Computed values

When orthorhombic BiGaO4 (Cmmm) is calculated with HSE06, the calculated band gap is 0.84 eV.
When orthorhombic KSbCl4 (Cmc2_1) is calculated with HSE06, the calculated band gap is 1.63 eV.
We ran GW (G0W0@r2SCAN) on rhombohedral ZnAlAsTe (R3m) and found that its calculated band gap is 2.22 eV.
We ran HSE06 on trigonal In2ZrCl6 (P-31m) and found that its calculated band gap is 3.01 eV.
We ran r2SCAN on monoclinic KNO (C2/c) and found that its calculated band gap is 3.82 eV.
We ran r2SCAN on trigonal Mo2H3 (P-3m1) and found that its calculated band gap is 0.00 eV.
We ran r2SCAN on glaserite-type K3LuV2O8 and found that its calculated band gap is 3.80 eV.
We ran r2SCAN on hexagonal NaThGeH (P-6m2) and found that its calculated band gap is 0.00 eV.
When tetragonal Cs2TaO3F (I4mm) is calculated with HSE06, the calculated band gap is 3.69 eV.
When cubic Li3TaS4 (P-43m) is calculated with HSE06, the calculated band gap is 4.17 eV.
When tetragonal In2TeSe4 (I4/m) is calculated with HSE06, the calculated band gap is 2.05 eV.
When trigonal Sr2PbSe3 (P-3m1) is calculated with HSE06, the calculated band gap is 2.36 eV.
When tetragonal Ba2NiTiO5 (P4/mmm) (start: r²SCAN) is calculated with GW (G0W0@r2SCAN), the calculated band gap is 2.04 eV.
We ran r2SCAN+rVV10 on orthorhombic barium tritelluride (BaTe3) (Cmcm) and found that its calculated band gap is 0.00 eV.
We ran r2SCAN on monoclinic Ti4C3 (C2/m) and found that its calculated band gap is 0.00 eV.
We ran r2SCAN on monoclinic Mg2ZnAsP (P2/m) and found that its calculated band gap is 0.79 eV.
When orthorhombic Cs2BiH (Pnma) is calculated with r2SCAN, the calculated band gap is 1.07 eV.
When AgOCN (P21/m) is calculated with HSE06, the calculated band gap is 4.44 eV.
When hexagonal potassium tetratungstate (K2W4O13) (P6) is calculated with HSE06, the calculated band gap is 3.52 eV.
When monoclinic Ra2P2Se6 (P2_1/c) is calculated with G0W0 with spin-orbit coupling, the calculated band gap is 3.54 eV.
Experimentally, BiOF (P4/nmm) has a band gap of 3.6 eV (direct). When zavaritskite (bismuth oxyfluoride) is calculated with evGW0, the calculated band gap is 4.90 eV.
When Li2LuSbS4 (C2) is calculated with HSE06, the calculated band gap is 1.24 eV.
When orthorhombic Sr2BiTaO6 (Cmc2_1) is calculated with DD-r2SCANH with spin-orbit coupling, the calculated band gap is 4.96 eV.
When orthorhombic HfPtGe (Pnma) is calculated with r2SCAN, the calculated band gap is 0.00 eV.
We ran r2SCAN on orthorhombic KNO2F(NO3) (Amm2) and found that its calculated band gap is 2.33 eV.
When Rb2As3 (Fmmm) is calculated with HSE06, the calculated band gap is 0.94 eV.
When rhombohedral DyBiO3 (R3c) is calculated with HSE06 (remark: 4f levels left out), the calculated band gap is 4.27 eV.
When monoclinic tungsten dioxydiiodide (WO2I2) (C2/c) is calculated with HSE06, the calculated band gap is 0.27 eV.
When cubic Cs2YCuBr6 (Fm-3m) is calculated with HSE06, the calculated band gap is 4.08 eV.
We ran rev-vdW-DF2 on Li2ZnF4 (C2/m) and found that its calculated band gap is 5.07 eV.
We ran r2SCAN on Ti2TaB4 (Imm2) and found that its calculated band gap is 0.00 eV.
When tetragonal barium perrhenate (BaRe2O8) (I4/m) is calculated with HSE06, the calculated band gap is 5.75 eV.